Calculated properties

Task: estimate the r2SCAN result for the coincidence interface of Al3Sc(111) with two sheets of graphene (matched at 3:16 surface cells, rotated by 30°, graphene strained by 1.8% and 1.8%) (remark: not checked against measurements; an idealized interface).
Answer: work of cleaving inside the Al3Sc, leaving its interfacial layer attached 2.38 J/m²

Task: estimate the r²SCAN+rVV10 result for the coincidence interface of Al3Sc(111) with Ru(0001) (matched at 3:13 surface cells, rotated by 16.1°, Ru strained by 2.7% and 2.7%) (remark: not checked against measurements; an idealized interface).
Answer: work of cleaving inside the Al3Sc, leaving its interfacial layer attached 2.91 J/m²

Task: estimate the r²SCAN+rVV10 result for the coincidence interface of Al3Sc(111) with N-terminated TiN(111) (matched at 1:4 surface cells, rotated by 0°, TiN strained by -3.4% and -3.4%) (remark: not checked against measurements; an idealized interface; the partner is strained, as a thick film wouldn't be).
Answer: work of cleaving inside the Al3Sc, leaving its interfacial layer attached 3.04 J/m²